We ran HSE on tetragonal FePb4 (P4/mcc) and found that its calculated bandgap energy is 0.00 eV.
When RbSeO2F (P21/m) is calculated with mBJ, the calculated bandgap energy is 4.59 eV.
We ran TM on tetragonal Sc2CrAg (P4/mmm) and found that its calculated bandgap energy is 0.00 eV.
We ran GGA-PBEsol on CaRuNi3O8 (R-3m) and found that its calculated bandgap energy is 0.00 eV.
We ran HSE on Li2AlGaSSe3 (P1) and found that its calculated bandgap energy is 3.82 eV.
When monoclinic Rb2SnSeTe (P21/m) is calculated with mTASK, the calculated bandgap energy is 1.63 eV.
We ran TPSSh on trigonal Cd3Zn5S6Te2 (P3m1) and found that its calculated bandgap energy is 1.05 eV.
We ran HISS on monoclinic C8H8N2O2 (C2/c) (at p = 4.5 GPa) and found that its calculated bandgap energy is 3.58 eV.
We ran HSE06+D3(BJ) on monoclinic S2As2O9 (P21/c) (at p = 1 GPa) and found that its calculated bandgap energy is 6.03 eV.
We ran HSEsol on Pb2ZrSnO6 (P4mm) and found that its calculated bandgap energy is 3.38 eV.
When HfTaO4 (P-421m) is calculated with HSEsol, the calculated bandgap energy is 0.00 eV.
When tetragonal ordered AuMg0.5Zn0.5 (P4/mmm) (cell parameters taken from Au2AgZn) is calculated with GGA-PBEsol, the calculated bandgap energy is 0.00 eV.
We ran DSH on orthorhombic Ta2O5 (Cmmm) and found that its calculated bandgap energy is 4.69 eV. As measured, Ta2O5 (phase not stated) has a band gap of 4.0 eV (n-type).
When tetragonal TaTiW2Mo2 (I4/mmm) is calculated with HSEsol, the calculated bandgap energy is 0.00 eV.
When orthorhombic Pb3SnSeTe2S (Fmm2) is calculated with HSE (remark: doubtful: the cells may differ in a second way, such as a distortion that only some of them made, so their differences needn't come from the stated change), the calculated bandgap energy is 0.63 eV.
We ran HSE on monoclinic Ca4Al2Ge2AsP (Pm) (cell parameters taken from Sr4Al2Ge2AsP) and found that its calculated bandgap energy is 0.82 eV.